Computed values

compound & symmetry & functional & remark & mixing energy relative to YBr3 and TiBr3 in the R-3 structure [meV/atom] \\
\hline
YTiBr6 & R3 & BEEF-vdW & doubtful: the cell and its end members may not have kept one structure & 25.47 \\